Task: estimate the DFT-r2SCAN result for Al5Rh2La (Immm, No. 71).
Answer: real dielectric function ε1(633 nm) -3.6 and dielectric loss factor ε″ at 633 nm wavelength 15

Q: What does DFT-r2SCAN give for Pt2TiMg3 (Fd-3m, No. 227)?
A: The unscreened Drude plasma energy is 2.66 eV, the position of the lowest plasmon resonance is 12.06 eV, the plasmonic FOM (−Re ε/Im ε) at 633 nm is 0.09, the solar absorptivity of the opaque material is 41 %, the visible light transmittance of a 10 nm film is 18 % and the mean imaginary part of the interband dielectric function from 800 to 2500 nm is 35.